Computed values

YNbGe (P4/nmm)
functional: vdW-DF3-opt2
remark: doubtful: the average over energy may be far from the value at the Fermi level itself, and can even change the other way
D(E) averaged from about 0.2 eV below to about 0.2 eV above EF: 1.070 states/eV per atom

LaBa₃O₄ (C2/m), -4.5% biaxial strain in the (001) plane
functional: PBEsol
D(E) averaged from about 0.2 eV below to about 0.2 eV above EF: 0.220 states/eV per atom
strain energy per atom: 43.34 meV per atom
mean in-plane normal stress in the tension-positive convention: -8.417 GPa

WRuIr2 (Ama2)
functional: r2SCAN+D3(BJ)-ATM
remark: doubtful
D(E) averaged from about 0.2 eV below to about 0.2 eV above EF: 0.372 states/eV per atom

AlWO₄ (Cmmm), +3.6% biaxial strain in the (010) plane, other dimensions held
functional: rSCAN
D(E) averaged from about 0.2 eV below to about 0.2 eV above EF: 0.176 states/eV per atom
strain energy per atom: 49.62 meV per atom
mean in-plane normal stress in the tension-positive convention: 20.93 GPa

PbZnAs₂ (I-42d), at 2 GPa
functional: PBEsol
D(E) averaged from about 0.2 eV below to about 0.2 eV above EF: 0.061 states/eV per atom

RhIrMnW (I-4m2)
functional: r2SCAN
remark: not the ground state
D(E) averaged from about 0.2 eV below to about 0.2 eV above EF: 0.698 states/eV per atom
mean Fermi velocity ⟨vF⟩: 4.015 10⁵ m/s
spin polarization near the Fermi level: -29.48 %
highest spin moment of any atom: 3.645 μB

Cu₅Co (P4/mmm), +2.25% uniaxial strain along [001], other dimensions held
functional: r2SCAN
D(E) averaged from about 0.2 eV below to about 0.2 eV above EF: 0.391 states/eV per atom
spin polarization near the Fermi level: -31.96 %
highest spin moment of any atom: 1.973 μB
strain energy per atom: 3.766 meV per atom
uniaxial tensile stress (negative in compression): 4.644 GPa

RuW₂Ti₃ (P4/mmm)
functional: TPSS
D(E) averaged from about 0.2 eV below to about 0.2 eV above EF: 1.094 states/eV per atom

YHfGa6 (P4/mmm)
functional: PBEsol
remark: doubtful
D(E) averaged from about 0.2 eV below to about 0.2 eV above EF: 0.270 states/eV per atom

Cu₄ZrMg (F-43m)
functional: WC
D(E) averaged from about 0.2 eV below to about 0.2 eV above EF: 0.448 states/eV per atom

Ga₂PSb (C2/m)
functional: HSE06
D(E) averaged from about 0.2 eV below to about 0.2 eV above EF: 0.349 states/eV per atom
mean Fermi velocity ⟨vF⟩: 10.72 10⁵ m/s

NiZnScY (F-43m)
functional: LDA
D(E) averaged from about 0.2 eV below to about 0.2 eV above EF: 0.618 states/eV per atom
mean Fermi velocity ⟨vF⟩: 4.003 10⁵ m/s

D1a Ni₄Mo, -1.5% biaxial strain in the (001) plane
functional: AM05
D(E) averaged from about 0.2 eV below to about 0.2 eV above EF: 1.067 states/eV per atom

FeTa₅ (P4/mmm), -2.4% biaxial strain in the (100) plane
functional: r2SCAN
D(E) averaged from about 0.2 eV below to about 0.2 eV above EF: 0.899 states/eV per atom
spin polarization near the Fermi level: 6.11 %
highest spin moment of any atom: 1.675 μB
strain energy per atom: 15.66 meV per atom
mean in-plane normal stress in the tension-positive convention: -6.025 GPa

Ga₄N₂PSb (Cm)
functional: HSE06
D(E) averaged from about 0.2 eV below to about 0.2 eV above EF: 0.103 states/eV per atom

W₂Ti (Cmme)
functional: PBEsol
D(E) averaged from about 0.2 eV below to about 0.2 eV above EF: 1.077 states/eV per atom
directionally averaged bare plasma frequency: 5.348 eV
direction-averaged resistivity scaling figure of merit (ρ0λ): 8.327 10⁻¹⁶ Ω m²

marcasite-type ruthenium dinitride, at 3 GPa
functional: r2SCAN-L
D(E) averaged from about 0.2 eV below to about 0.2 eV above EF: 0.385 states/eV per atom

WNb₂Si₆ (C222)
functional: rSCAN
D(E) averaged from about 0.2 eV below to about 0.2 eV above EF: 0.279 states/eV per atom

NbIr3 (Pm-3m), +1% uniaxial strain along [110]
functional: HSE06
D(E) averaged from about 0.2 eV below to about 0.2 eV above EF: 0.239 states/eV per atom
mean Fermi velocity ⟨vF⟩: 8.152 10⁵ m/s
strain energy per atom: 2.734 meV per atom
uniaxial tensile stress (negative in compression): 5.862 GPa

TaNbAsBi (Pc)
functional: HSE06
D(E) averaged from about 0.2 eV below to about 0.2 eV above EF: 0.149 states/eV per atom

Fe₃SnGe₂ (P6/mmm)
functional: r2SCAN+SOC
D(E) averaged from about 0.2 eV below to about 0.2 eV above EF: 0.535 states/eV per atom
highest spin moment of any atom: 2.373 μB
magnitude of the largest atomic orbital magnetic moment: 0.056 μB

GaAgAu₅ (P4/mmm)
functional: r2SCAN+rVV10
remark: doubtful
D(E) averaged from about 0.2 eV below to about 0.2 eV above EF: 0.325 states/eV per atom

VTi₂Si₂ (P4/mbm), -1% uniaxial strain along [110]
functional: BEEF-vdW
D(E) averaged from about 0.2 eV below to about 0.2 eV above EF: 0.557 states/eV per atom
strain energy per atom: 1.225 meV per atom
uniaxial tensile stress (negative in compression): -2.745 GPa

Fe2Co3 (I4/mmm)
functional: LDA
D(E) averaged from about 0.2 eV below to about 0.2 eV above EF: 0.846 states/eV per atom
spin polarization near the Fermi level: -61.00 %
highest spin moment of any atom: 2.582 μB

fcc palladium, +0.75% biaxial strain in the (111) plane
functional: TPSS
D(E) averaged from about 0.2 eV below to about 0.2 eV above EF: 2.225 states/eV per atom
mean Fermi velocity ⟨vF⟩: 2.885 10⁵ m/s
directionally averaged bare plasma frequency: 7.230 eV
in-plane Drude plasma frequency: 7.133 eV
ωp ∥ c: 7.419 eV
direction-averaged resistivity scaling figure of merit (ρ0λ): 4.297 10⁻¹⁶ Ω m²
expt.: unstrained Pd (Fm-3m): plasma energy 5.5 eV, plasma energy 6.5 eV (crystalline, Drude fit), plasma energy 5.67 eV (from infrared Drude fit, optical)

Al₂InP₃ (Immm), on the lattice of GaAl2P3
functional: HSE06
D(E) averaged from about 0.2 eV below to about 0.2 eV above EF: 0.305 states/eV per atom

SnGe₅C₂ (Cmm2), at 4 GPa
functional: HSE12s
D(E) averaged from about 0.2 eV below to about 0.2 eV above EF: 0.069 states/eV per atom

NbPS (Immm)
functional: r2SCAN+D3(BJ)+SOC
D(E) averaged from about 0.2 eV below to about 0.2 eV above EF: 0.515 states/eV per atom

CuRh₂Hf₃ (P4/mmm), on the lattice of Hf3Co2Cu
functional: PBEsol
D(E) averaged from about 0.2 eV below to about 0.2 eV above EF: 0.769 states/eV per atom

Ni₃Ir₃Ge₂Si (P-62m)
functional: HISS+SOC
D(E) averaged from about 0.2 eV below to about 0.2 eV above EF: 0.352 states/eV per atom

NbTa₂Si₆ (C222)
functional: LDA
D(E) averaged from about 0.2 eV below to about 0.2 eV above EF: 0.347 states/eV per atom

WGeSi (I4mm)
functional: WC
D(E) averaged from about 0.2 eV below to about 0.2 eV above EF: 0.163 states/eV per atom
mean Fermi velocity ⟨vF⟩: 4.900 10⁵ m/s